Al4AsP3 (P-43m)
functional: LAK
bulk modulus K: 86 GPa

Nb₂Ta₃C₅ (R3̄m, No. 166)
functional: PET-OMAD-S (machine-learned potential)
bulk modulus K: 291 GPa

SnTiHf₂O₈ (P2, No. 3)
functional: MACE-MPA-0 (machine-learned potential)
bulk modulus K: 164 GPa

NiAs₂ (Fm3̄m, No. 225)
functional: PET-OMat-S (machine-learned potential)
bulk modulus K: 120 GPa